At the WC level, PdCoSi2 (P21/m, monoclinic) (remark: doubtful: it includes the strain energy of another functional's geometry) shows a heat of formation of -0.59 eV atom⁻¹.